formula  symmetry  case  theory  remark  result
InGaZnO4 in a low-density amorphous state at 5.24 g/cm³  -  O atom (bonded to 2 In and 2 Zn at 1.95 to 2.21 Å), quenched structure 4, no defects  LAK on r²SCAN geometries  such values missed their lab check; a learned potential made the glass  ¹⁷O C_Q -1.97 MHz
Al(Me-amd)(C2H5)2* on mixed Al/Sc-terminated Al3Sc(111)  -  Me-amd: N,N'-dimethylacetamidinate  rev-vdW-DF2  this method missed its lab check on binding energies  ΔG_ads (harmonic approximation, 200 °C, 10 Pa) 0.24 eV; ΔG_ads (harmonic approximation, 300 °C, 10 Pa) 0.59 eV; ΔG_ads (harmonic approximation, 400 °C, 10 Pa) 0.93 eV
bare monoclinic HfO2(-111)  -  etch step CH3F(g) → CH3 (on 1 O) + F (on 1 Hf) (CH3F breaking its C-F bond), 1.31 nm² cell  transition-state theory on HSE06-D3(BJ)//r²SCAN+rVV10  not checked against measurements  log10 of the rate of passing over the activation barrier in s⁻¹ per available site, gas reactant at 1 Torr, 250 °C -7.9; log10 of the rate of passing over the activation barrier in s⁻¹ per available site, gas reactant at 1 Torr, 600 °C -3.9; base-10 logarithm of the forward rate constant in s⁻¹ at 25 °C, with the adsorbed state as the initial state -15.1; base-10 logarithm of the forward rate constant in s⁻¹ at 250 °C, with the adsorbed state as the initial state -3.5; base-10 logarithm of the forward rate constant in s⁻¹ at 600 °C, with the adsorbed state as the initial state 2.8
cluster of 6 aluminum atoms on an octahedrally coordinated (1T) PtSe2 monolayer  -  minimum-energy configuration found, non-reacted with the surface  GGA-PBEsol  the same calculation in r2SCAN+rVV10 missed its lab check; a larger cell may hold a lower, longer shape; rests on an intact structure that is metastable against reacting with the surface  energy per atom to break the cluster up completely into isolated adatoms on the surface 0.47 eV; excess energy per atom relative to the bulk metal 1.09 eV; per-atom atomisation energy of the adsorbed cluster into gas-phase atoms, leaving the clean slab 2.72 eV; energy required to break up into separate 4- and 2-atom clusters on the surface 1.03 eV; energy required to break up into separate 3- and 3-atom clusters on the surface 1.34 eV
amorphous ternary oxide containing indium and gallium in a mole ratio of 1 to 5  -  Ga atom (neighbours O at 1.83 and 1.85 Å; H at 1.58 Å; nearest metal In at 3.11 Å; 1.58 Å from the defect) at an O vacancy holding one H (charge 0; as H on metal; the missing O was bonded to 3 Ga; nearest metals Ga at 1.8 Å, Ga at 2.1 Å, Ga at 2.3 Å, Ga at 3.2 Å and Ga at 3.3 Å)  r²SCAN  a learned potential made the glass; it may ionize in a larger cell; this form is never the stable one in HSE06  local s spin magnetization inside the PAW sphere 0.038 electrons; p-orbital spin population in the atom's PAW sphere 0.068 electrons; local d spin magnetization in the PAW sphere 0.011 electrons
α-cristobalite SiO2(101) with 4.9 F per nm²  -  ligand transfer F* + HCl → Cl* + HF, which hands Cl to a top Si atom (originally bonded to 3 O and 1 F), 1.63 nm² cell  r²SCAN+rVV10  -  Cl-Si separation at the saddle point (bond formed in the reaction) 2.34 Å; H-F separation at the saddle point (bond formed in the reaction) 1.14 Å; hydrogen-chlorine distance in the transition-state geometry, for the bond that breaks 1.55 Å; fluorine-silicon distance in the transition-state geometry, for the bond that breaks 1.86 Å; minimum possible magnitude of the TS imaginary frequency 468 cm-1
bis(1-dimethylamino-2-methyl-2-propoxo)tin adsorbed on hydroxylated α-Al2O3(0001), with 15.3 bridging OH per nm²  -  molecular adsorption, coverage 0.73 nm⁻²  RPBE-D3//r²SCAN+rVV10  not checked against measurements; partly dissociated, with a bond stretched by over 18%  adsorption energy, defined as E(adsorbate/surface) − E(surface) − E(free adsorbate) -1.48 eV
Al8Mo3  C2/m  -  RPBE  it has a gap in HSE06, so may be no metal  a 9.2799 Å; length of lattice vector b 3.6765 Å; lattice parameter c 10.1433 Å